At the MACE-MPA-0 (machine-learned potential) level, AgAuTa₂S₆ (space group C2/m) shows a ΔE_f of -0.6 eV atom⁻¹. According to r2SCAN meta-GGA, Ge₂Si₇C (space group R3m) has a ΔE_f of 0.2 eV atom⁻¹.